DFT results

According to hybrid DFT (HSE06), the vacancy–vacancy complex (V_Si–V_Si) in Si (charge -1, spin 1/2, about Cs symmetry, nucleus: Si with 4 Si at 2.36 to 2.37 Å, 3.9 Å from the atom with the most spin, mean of 2 alike) (remark: the ground state is unsure; may not be the lowest state of this charge; may be spin-contaminated; not the lowest state that a search found) has a N↑ − N↓ in the atom's Voronoi cell of 0.030 electrons, a spin-up minus spin-down s occupation in the atom's PAW sphere of 0.003 electrons, a Np↑ − Np↓ in the atom's PAW sphere of 0.011 electrons and a d-orbital spin population in the atom's PAW sphere of 0.001 electrons.